Computed values

| Crystal | Case | Theory | Remark | BE(Pt 4f7/2) relative to the Fermi edge with single-line experimental calibration [eV] | Binding energy offset of the platinum 4f7/2 photoemission peak from the substrate's own peak [eV] |
|---|---|---|---|---|---|
| clean Pt(111) | surface Pt atom (bonded to 9 Pt, and to C of the adsorbate; 0.1 Å above the adsorbate-free surface's top heavy atom; one of 5 alike) beside the adsorbed product of the step Mo(CO)6 → Mo(CO)5* + CO*, adsorption density 0.94 nm⁻² | RPBE ΔSCF on r2SCAN+rVV10 geometries | its lab check passed, but had no case like this; the program warned about the relaxation's electronic state; the product may have lower forms | 71.15 | 0.08 |